Computed values

W incorporated on the In sublattice in wurtzite indium nitride in P6_3mc (charge +3) was studied in PBEsol (remark: from a small supercell, whose images affect the defect strongly; the host's gap nearly or wholly closes in this functional), where its W–N stretching force constant for the nearest N atom equals 20.7 eV/Å² and its W–N stretching force constant for the 2nd to 4th nearest N atoms equals 19.3 eV/Å².